Q: What does LAK + Boltzmann transport with a constant mean free path give for rock-salt TiC [No. 225] (structure optimized with r2SCAN) (remark: the same calculation in r2SCAN missed its lab check; the mean Hall coefficient's sign depends on the scattering that is assumed)?
A: The initial slope dρ_H/dB of the ordinary Hall resistivity at 295 K (negative if electron-like) is -3.81 ×10⁻¹⁰ m³/C.

Q: What does LC-ωPBE-D3(BJ)/SMD//B3LYP-D4 give for the breaking of the Si-O bond by H2O attack on Si(CH₃)₂(OH)-OSi(OH)₃ (a molecular model of low-k organosilicate) in aqueous media (microsolvated by 3 additional waters, in pure water, associative channel, not the lowest located) (remark: this method missed its lab check)?
A: The free energy of activation ΔG_act (25 °C, max. rise from reactants or any prior minimum) is 134.4 kJ mol⁻¹.

Task: estimate the r²SCAN+rVV10 on rescaled rev-vdW-DF2 geometries result for the Si-terminated PtSi(011) surface with one Si atom at 5.1 Å depth replaced by Ni (lattice constants ordered b < a < c) (remark: the same calculation in rev-vdW-DF2 missed its lab check on pure metals).
Answer: substitutional formation energy referenced to ferromagnetic solid Ni and to solid Si 1.01 eV

Task: estimate the r²SCAN+rVV10 result for an M-phase (P21/c) HfO₂ (1̄11) film with 5 layers of metal ions and vacuum on both sides (H₂O coverage of 1 per 44 Å² on each side) (remark: not checked against measurements).
Answer: surface stress f along the 6.69 Å cell axis (f > 0 for tension) 3.27 N/m, in-plane surface stress normal to the 6.69 Å lattice vector (positive = tensile) 2.77 N/m and shear surface stress along the 6.69 Å cell edge (absolute value) 0.59 N/m